r2SCAN+rVV10 run on tetragonal (P42/nmc) HfO2 with Ca on 3.12% of the cation sites and compensating vacancies on 1.56% of the O sites, clamped to the polar phase's (001) plane at -2% biaxial strain, in its own lowest orientation, one quasi-random Hf31CaO63 cell finished: mean Z* of Ca = 2.55 e, mean Z* of Hf = 5.27 e, mean Z* of O = -2.63 e
r2SCAN+rVV10 run on m-phase ZrO2 (P21/c), Ca dopant at 3.12% of cation sites, O vacancies at 1.56% (charge-compensating) and 1.56% (uncompensated) of O sites, fully relaxed Zr31CaO62 supercell, one special quasi-random structure finished: mean Z* of Ca = 2.66 e, mean Z* of Zr = 5.21 e, mean Z* of O = -2.65 e
r2SCAN+rVV10 run on calcium- and silicon-codoped wurtzite Al0.67Sc0.33N, with 4.17% and 4.17% of cation sites occupied, respectively, fully relaxed Al28Sc16Si2Ca2N48 supercell, one special quasi-random structure finished: average Z*_Born(Ca) for directions perpendicular to c = 2.18 e, average Born effective charge of Ca along the c axis = 2.09 e, average Z*_Born(N) for directions perpendicular to c = -2.76 e, average Born effective charge of N along the c axis = -2.92 e
r2SCAN+rVV10 run on tetragonal (P42/nmc) ZrO2 with Ca on 6.25% of the cation sites and compensating vacancies on 3.12% of the O sites, clamped to the polar phase's (001) plane at -2% biaxial strain, in its own lowest orientation, one quasi-random Zr30Ca2O62 cell finished: mean Z* of Ca = 2.52 e, mean Z* of Zr = 5.41 e, mean Z* of O = -2.70 e
r2SCAN+rVV10 run on monoclinic (P21/c) HfO2 with Ca on 6.25% of the cation sites and compensating vacancies on 3.12% of the O sites, clamped to the polar phase's (001) plane at 0% biaxial strain, in its own lowest orientation, one quasi-random Hf30Ca2O62 cell finished: mean Z* of Ca = 2.52 e, mean Z* of Hf = 5.07 e, mean Z* of O = -2.53 e
r2SCAN+rVV10 run on polar orthorhombic (Pca21) ZrO2 with Ca on 6.25% of the cation sites and W on 6.25% of the cation sites, stress-free, one quasi-random Zr28Ca2W2O64 cell finished: mean Z* of Ca = 2.58 e, mean Z* of Zr = 5.40 e, mean Z* of W = 6.73 e, mean Z* of O = -2.65 e
r2SCAN+rVV10 run on calcium-doped Hf0.5Zr0.5O2, monoclinic P21/c polymorph, 3.12% cation-site substitution, 1.56% of O sites vacant as compensation, epitaxially strained to the (001) plane of the polar phase at -2% biaxial strain, in its own lowest-energy orientation, single Zr16Hf15CaO63 SQS finished: mean Z* of Ca = 2.57 e, mean Z* of Hf = 5.16 e, mean Z* of Zr = 5.24 e, mean Z* of O = -2.60 e
r2SCAN+rVV10 run on tetragonal (P42/nmc) Hf0.5Zr0.5O2 with Ca on 3.12% of the cation sites, compensating vacancies on 1.56% of the O sites and uncompensated vacancies on 3.12% of the O sites, stress-free, one quasi-random Zr16Hf15CaO61 cell finished: mean Z* of Ca = 2.52 e, mean Z* of Hf = 5.35 e, mean Z* of Zr = 5.11 e, mean Z* of O = -2.70 e
r2SCAN+rVV10 run on tetragonal (P42/nmc) Hf0.5Zr0.5O2 with Ca on 6.25% of the cation sites and compensating vacancies on 3.12% of the O sites, clamped to the polar phase's (001) plane at 0% biaxial strain, in its own lowest orientation, one quasi-random Hf15Zr15Ca2O62 cell (remark: the tetragonal cell is distorted, and is tetragonal only on average) finished: mean Z* of Ca = 2.53 e, mean Z* of Hf = 5.20 e, mean Z* of Zr = 5.32 e, mean Z* of O = -2.63 e
r2SCAN+rVV10 run on calcium-doped ZrO2, monoclinic P21/c polymorph, 3.12% cation-site substitution, 1.56% of O sites vacant as compensation, epitaxially strained to the (001) plane of the polar phase at +2% biaxial strain, in its own lowest-energy orientation, single Zr31CaO63 SQS finished: mean Z* of Ca = 2.55 e, mean Z* of Zr = 5.27 e, mean Z* of O = -2.63 e
r2SCAN+rVV10 run on Ca/Mo co-substituted Pca2₁ ZrO2 (Ca on 3.12% of cation sites, Mo on 3.12% of cation sites), fully relaxed Zr30CaMoO64 supercell, one special quasi-random structure finished: mean Z* of Ca = 2.60 e, mean Z* of Zr = 5.39 e, mean Z* of Mo = 6.47 e, mean Z* of O = -2.67 e